Simulation summary

SnIn<sub>12</sub>Ca<sub>3</sub> (P4/mmm, No. 123) / vdW-DF3-opt2 / density of electronic states g(E) within roughly 0.4 eV on either side of the Fermi level: 0.498 states/eV per atom